CeWFeB6 [No. 44] (treated as non-magnetic) was studied in r2SCAN, where its shear modulus equals 188 GPa and its elastic modulus (E) equals 452 GPa. Within r²SCAN+rVV10, Ag2BaSnS4 [No. 23] is found to have a shear modulus of 18 GPa and an elastic modulus (E) of 46 GPa. RuSb2Te [No. 2] was studied in r2SCAN, where its shear modulus equals 65 GPa and its elastic modulus (E) equals 159 GPa. Pd3In [No. 194] was studied in PBE, where its shear modulus equals 38 GPa and its elastic modulus (E) equals 104 GPa.